θ-Al2O3 in C2/m, no. 12, complex formed by Mg on the Al site and an O vacancy, charge 0, spin 1/2, on the O site with 3 Al at a mean 1.83 Å and the Al site with 6 O at a mean 1.93 Å, about C1 symmetry, nucleus: Al with 3 O at 1.74 to 1.78 Å, with the most spin by DD-PBE0 on HSE06 geometries (remark: this charge is never the stable one) => ²⁷Al CQ 8.53 MHz, atomic spin population (Voronoi partitioning) 0.460 electrons
wurtzite AlN, complex formed by Ga on the Al site and O on the N site, charge 0, spin 1/2, about Cs symmetry, nucleus: Al with 4 N at 1.89 to 1.90 Å, 5.34 Å from the atom with the most spin, mean of 2 alike by DD-PBE0 on HSE06 geometries (remark: this charge is never the stable one) => ²⁷Al CQ 1.46 MHz, atomic spin population (Voronoi partitioning) 0.003 electrons